crystal	space group	case	method	remark	maximum zone-center phonon frequency (no LO-TO splitting) [cm-1]
Cd3MgS3Te	R3m	-	r2SCAN	without LO-TO splitting	316
Pt₄AuCu	P4/mmm	-	PBEsol	without LO-TO splitting	234
Cu2HgSnTe4	I-42m	+0.75% biaxial strain in the (001) plane	PET-MAD-S 1.6 (machine-learned potential)	without LO-TO splitting	181
WMoPtAl	F4̄3m	on the lattice of WMoNiAl	r2SCAN	without LO-TO splitting	337
FePtNi	I4mm	+2.4% biaxial strain in the (110) plane, other dimensions held	PET-OMat-S (machine-learned potential)	without LO-TO splitting	238
AuRhO₂	P6₃/mmc	-	r2SCAN	without LO-TO splitting	645
LaIr2B2N	I4/mmm	-0.8% uniaxial strain along [001]	HSE03	without LO-TO splitting	1124
Nb4Mo3Pt	Pmmm	+4.5% biaxial strain in the (001) plane	PBEsol	without LO-TO splitting	247
Zn5S3Te2	Imm2	-	Stillinger-Weber (force field)	without LO-TO splitting	456
GaAlB₃N₅	R3m	at 20 GPa	r2SCAN	without LO-TO splitting	1302
CaLa₂Hg₃	P4/mmm	-	SevenNet-0 (machine-learned potential)	without LO-TO splitting	141
L21 NbCo₂Sn	-	-	PBEsol	without LO-TO splitting	203